DFT results

When S-site As (next to 3 Nb) in hexagonal NbMoS4 [P-6m2, hexagonal] (1 in every 16 substituted) is calculated with PET-OMat-S (machine-learned potential) (remark: doubtful: it includes the strain energy of another functional's geometry), the ΔE_sub is 1.94 eV. When a (10-11) slab of trigonal AuAg2 [P-3m1, trigonal] (film 9.6 angstroms in thickness) is calculated with PBEsol, the WF is 4.73 eV. When trigonal In9AlGa2Se12 [P31m, trigonal] is calculated with B3LYP, the computed Eg is 1.58 eV. When a (0 0 1) slab of rutile-type ruthenium oxide (film 7.8 angstroms in thickness) is calculated with PBE, the WF is 4.41 eV. Measurements on RuO2 (P42/mnm) find a work function of 5 eV. When a (11-20) slab of rhombohedral InGaNAs [R3m, rhombohedral] (film 3.8 angstroms in thickness) is calculated with PET-MAD-S 1.6 (machine-learned potential), the specific surface energy is 0.56 J m-2. We ran SevenNet-l3i5 (machine-learned potential) on a (0 0 1) slab of orthorhombic W2MoSi6 [C222, orthorhombic] (film 19.9 angstroms in thickness) and found that its specific surface energy is 1.36 J m-2. We ran RPBE on a thin (10-10)-oriented layer of cadmium(II) selenide (around 15 Å in thickness) and found that its computed Eg is 1.18 eV. When trigonal BaGa2Au3 [P-3m1, trigonal] is calculated with r²SCAN, the average DOS within approximately ±0.4 eV of the Fermi level is 0.380 states/eV per atom.